Computed values

PtPdTe3Se in P3m1, sheet, 3 layers by MS-B86bl => calculated Eg 0.00 eV